formula	symmetry	case	theory	remark	result
CaLa2O6Zr	P21/c, No. 14	(010) slab, 12.0-Å-thick slab	HSE06 hybrid DFT	-	calculated band gap 4.54 eV
Zr3Te	P4/mmm	(110) surface, 7.8 Å film	HSE06 hybrid DFT	-	density of states within about 0.2 eV of the Fermi level 0.849 states/eV per atom
Cu4Sn2Sr	I4/mcm, No. 140	substitutional Ba on the Sr site, 1 in every 4 substituted	r2SCAN meta-GGA	-	density of states within about 0.4 eV of the Fermi level 0.289 states/eV per atom
Al2Ga5N5P2	P1, No. 1	-	r2SCAN meta-GGA	-	calculated widest gap near the Fermi level 0.384 eV; calculated gap between filled and empty levels 0.384 eV
AlHfInTi	P4mm, No. 99	neutral Ti antisite on the Hf site, 32-atom supercell	DFT (PBEsol)	-	density of states within about 0.4 eV of the Fermi level 0.773 states/eV per atom
B5N3P2	Imm2, No. 44	neutral B antisite on the P site, vs. pure elements, 70 atoms/cell	HSE06 hybrid DFT	doubtful: it includes the strain energy of another functional's geometry	formation energy 0.97 eV
Mg2PtSiSr	I4mm, No. 107	(100) slab, 11.0-Å-thick slab	PET-OMat-S (machine-learned potential)	-	surface energy 0.91 J/m2
Ba2GaPSn	P-1, No. 2	neutral Ba vacancy (3-fold site), 30-atom supercell	B1WC	doubtful: a hybrid seldom loses a moment, so this one has probably kept a false state from its start	calculated widest gap near the Fermi level 0.275 eV; calculated gap between filled and empty levels 0.000 eV; net spin moment of the cell 0.009 μB; largest spin moment on one atom 0.009 μB
BaY2O4	Cmcm	Sc substituting for Ba, 1 in 4	r2SCAN+SOC	-	substitution energy 1.14 eV
Cs3F6Ga	R-3, No. 148	(11-20) slab, 6.7-Å-thick slab	HSE06 hybrid DFT	-	calculated smallest direct gap 6.731 eV
zircon GdO4V	-	substitutional Zr on the vanadium site, 25% Zr substitution	DFT (PBEsol)	-	lattice constant a 7.214 Å; lattice constant c 6.458 Å; mean distance from the doped site to its 4 nearest neighbours 1.944 Å; change in volume per atom 3.404 %
As2W	Cmc21, No. 36	-	PET-OMat-S (machine-learned potential)	without LO-TO splitting	highest zone-center phonon frequency 279 cm-1
La4SbTe7	P-4m2, No. 115	-	r2SCAN+SOC	doubtful	density of states within about 0.4 eV of the Fermi level 0.180 states/eV per atom
W9Mo2Si16	C2	middle pair	PET-OMAD-S (machine-learned potential)	-	interaction energy of the pair (negative for attraction) -0.592 eV
CrIr5Mo2	Amm2, No. 38	neutral Cr antisite on the Mo site (next to 2 Cr, 8 Ir and 2 Mo), vs. pure elements, 32 atoms/cell	r2SCAN meta-GGA	-	formation energy 0.53 eV
HfS8SnTi2	P2/m, No. 10	neutral O in an interstitial position, vs. pure elements, 24 atoms/cell	vdW-DF	doubtful: it includes the strain energy of another functional's geometry	formation energy -0.77 eV
In4PAs3	Pmn21	(100) surface, 6.4 Å film	HSE06 hybrid DFT	-	calculated smallest direct gap 1.081 eV
Al2AuLaPt	P4/nmm, No. 129	(100) slab, 6.6-Å-thick slab	HSE06 hybrid DFT	doubtful: it includes the strain energy of another functional's geometry	surface energy 1.29 J/m2
Pu2BiSb	P4/mmm	-	HSEsol	-	net magnetic moment 2.52 μB/atom
Co2NbP2Ta	Pmn21, No. 31	-	SevenNet-l3i5 (machine-learned potential)	-	volume 12.8 Å³/atom
IrNiY2	P21/m, No. 11	(100) slab, 10.4-Å-thick slab	optPBE-vdW	-	work function 3.02 eV
Ag4Au	-	(001) slab, ~10 Å thick ({100} of the parent cubic lattice), outermost Ag replaced by Pd	HSE06 hybrid DFT	-	calculated band gap 0.00 eV
CdI2O2Pb2	C2/m, No. 12	two-dimensional structure, layer count 1	rVV10	-	mean electron effective mass 0.50 m_e
As2Sr3	P-3m1, No. 164	(0001) slab, 6.7-Å-thick slab	r2SCAN meta-GGA	-	surface energy 0.44 J/m2
GaPtV	I4mm, No. 107	(110) slab, 9.8-Å-thick slab	v2-sregTM	-	density of states within about 0.2 eV of the Fermi level 0.713 states/eV per atom
Au2Cu4PdSn5	P3m1, No. 156	-	r2SCAN meta-GGA	-	lattice constant a 4.168 Å; lattice constant c 15.44 Å
CaCu4Si3	P4/mmm	neutral Ca vacancy, 32-atom cell	DFT-LDA	-	density of states within about 0.4 eV of the Fermi level 0.393 states/eV per atom
LiSe2Tb	R-3m, No. 166	(11-20) slab, 4.0-Å-thick slab	SevenNet-0 (machine-learned potential)	-	surface energy 0.59 J/m2
SrAgVO4	P21/m	neutral Sr vacancy, 28-atom cell	rMS-RPBEl	-	net spin moment of the cell 0.000 μB; largest spin moment on one atom 0.350 μB
Cr2V	I4/mmm, No. 139	(001) slab, 8.6-Å-thick slab	r2SCAN meta-GGA	doubtful	density of states within about 0.2 eV of the Fermi level 0.625 states/eV per atom; spin polarisation near the Fermi level 3.28 %; largest spin moment on one atom 2.970 μB
AlCuNi2	I-4m2, No. 119	-	EAM (force field)	-	volume 12.4 Å³/atom
In3Sc2Te6Y	C2/m, No. 12	-	HSE06 hybrid DFT	doubtful: it includes the strain energy of another functional's geometry	formation energy -1.05 eV/atom